Computed values

elementary step SiH4(ads) + Br(ads) → SiH3(ads) + HBr(ads) on the Si-terminated (110) surface of Mo5Si3 | rev-vdW-DF2 | d(Si–H) at the transition state for the bond being cleaved: 2.05 Å | hydrogen-bromine distance in the activated complex (bond being formed): 1.67 Å | absolute value of the transition-state imaginary frequency, frozen slab: 619 1/cm | Q_ads^TS (Bader, net): -0.45 e | E_ZPE(TS) − E_ZPE(IS): -0.11 eV
SiH3CH3* → SiH2CH3* + H* on Si-terminated CoSi2(111) with 3.4 EtCp nm⁻² preadsorbed, surface cell area 1.49 nm² | rev-vdW-DF2 (remark: the layer has a lower arrangement that the search missed; the barrier may be too high, as the path starts above the reactants' lowest state) | d(Si–H) at the transition state for the bond being cleaved: 1.69 Å | absolute value of the transition-state imaginary frequency, frozen slab: 527 1/cm | Q_ads^TS (Bader, net): -0.09 e | E_ZPE(TS) − E_ZPE(IS): -0.08 eV